Computed values

We ran DFT-HSE06 on a Zr dopant on a Nb site in tetragonal Ti2NbSn [P4_2/mmc, No. 131] (sublattice concentration 1/8) and found that its density of states within about 0.4 eV of the Fermi level is 0.951 states/eV per atom.
We ran DFT-PBEsol on Pb2Si [Fm-3m] (remark: doubtful) and found that its density of states within about 0.4 eV of the Fermi level is 0.475 states/eV per atom.
We ran vdW-DF-cx on Mg substituting for Zn in Sr2Ag3Zn [Fmmm] (1 in 6) and found that its density of states within about 0.4 eV of the Fermi level is 0.505 states/eV per atom.
We ran DFT (LDA) on Pb substituting for Sc (next to 5 Bi and 1 Sb) in Sc4SbBi3 [P2/c] (12.5% Pb) and found that its density of states within about 0.4 eV of the Fermi level is 0.320 states/eV per atom.
When a P dopant on an As site (3-fold site) in rhombohedral Te3As4 [R-3m, No. 166] (sublattice concentration 1/16) is calculated with DFT (LDA) (remark: doubtful), the density of states within about 0.4 eV of the Fermi level is 0.238 states/eV per atom.
When tetragonal Y8AuGe5 [I-4, No. 82] is calculated with OFR2, the density of states within about 0.4 eV of the Fermi level is 0.526 states/eV per atom.
When Ta substituting for Yb (3-fold site) in Yb5Cu2Cd [Fmmm] (1 in 20) is calculated with OFR2 (remark: doubtful), the density of states within about 0.4 eV of the Fermi level is 0.682 states/eV per atom.
When trigonal Au3Ag7Ga [P3, No. 143] is calculated with OFR2, the density of states within about 0.4 eV of the Fermi level is 0.290 states/eV per atom.
When a Pb dopant on a Sn site (site 3 of 8) in triclinic Sn8Ge7Si [P1, No. 1] (sublattice concentration 1/16) is calculated with DFT-HSE06, the density of states within about 0.4 eV of the Fermi level is 0.064 states/eV per atom.
We ran mBEEF on Ir3PtNi4Si8 [Pm] and found that its density of states within about 0.4 eV of the Fermi level is 0.239 states/eV per atom.
When CsCl-type CoSi [Pm-3m] is calculated with HISS, the density of states within about 0.4 eV of the Fermi level is 0.088 states/eV per atom, the spin polarisation near the Fermi level is 48.45 % and the largest spin moment on one atom is 1.098 μB.
When a Cl dopant on an I site in rhombohedral Na2TcI6 [R-3, No. 148] (sublattice concentration 1/24) is calculated with vdW-DF, the density of states within about 0.4 eV of the Fermi level is 0.836 states/eV per atom.
We ran DFT-r2SCAN on a Cl dopant on an O site (6-fold site) in low-temperature orthorhombic La2CuO4 (sublattice concentration 1/16) and found that its density of states within about 0.4 eV of the Fermi level is 0.129 states/eV per atom.
When tetragonal NiAuZn6 [P4/mmm, No. 123] is calculated with DFT-HSE06, the density of states within about 0.4 eV of the Fermi level is 0.229 states/eV per atom.
We ran WC on a neutral Se vacancy in cubic Ga3Se4 [P-43m, No. 215] (cell size N_atoms = 28) and found that its density of states within about 0.4 eV of the Fermi level is 0.061 states/eV per atom.
We ran DFT-PBEsol on NbPtPd4 [Cmmm] and found that its density of states within about 0.4 eV of the Fermi level is 0.710 states/eV per atom.
When a neutral Ag vacancy (next to 6 Ag, 2 Au and 4 Pt) in orthorhombic PtAuAg2 [Pmm2, No. 25] (cell size N_atoms = 32) is calculated with r²SCAN+D3(BJ)-ATM+SOC, the density of states within about 0.4 eV of the Fermi level is 0.402 states/eV per atom.
We ran DFT-r2SCAN on a neutral interstitial Li atom in orthorhombic MgCu2O4 [Imma, No. 74] (cell size N_atoms = 28) and found that its density of states within about 0.4 eV of the Fermi level is 0.234 states/eV per atom, its spin polarisation near the Fermi level is -54.46 %, its net spin moment of the cell is 4.999 μB and its largest spin moment on one atom is 0.974 μB.
We ran DFT-PBEsol on rhombohedral GeSb2Te4 [R-3m, No. 166] and found that its density of states within about 0.4 eV of the Fermi level is 0.463 states/eV per atom.
When Hf5CdSi4 [Imma] (far pair) is calculated with DFT-r2SCAN, the density of states within about 0.4 eV of the Fermi level is 0.492 states/eV per atom and the interaction energy of the pair (negative for attraction) is 0.486 eV.
We ran DFT-r2SCAN on an Al dopant on a Pt site in orthorhombic Y5Pt2Ag [Fmmm, No. 69] (sublattice concentration 1/8) and found that its density of states within about 0.4 eV of the Fermi level is 0.995 states/eV per atom.
We ran DFT-r2SCAN on a neutral Ag vacancy in monoclinic Ca3Pd7Ag2 [C2/m, No. 12] (cell size N_atoms = 36) and found that its density of states within about 0.4 eV of the Fermi level is 0.437 states/eV per atom.
We ran SOGGA on a Ni dopant on a Cu site in hexagonal RuCo5Cu2 [P-6m2, No. 187] (with 12.5% nickel) and found that its density of states within about 0.4 eV of the Fermi level is 1.026 states/eV per atom, its spin polarisation near the Fermi level is -35.53 %, its net spin moment of the cell is 31.84 μB and its largest spin moment on one atom is 1.599 μB.
When Hf substituting for Zr in ZrNi3Si2 [P6/mmm] (1 in 6) is calculated with DFT-PBEsol, the density of states within about 0.4 eV of the Fermi level is 0.823 states/eV per atom, the spin polarisation near the Fermi level is -2.34 %, the net spin moment of the cell is 3.969 μB and the largest spin moment on one atom is 0.152 μB.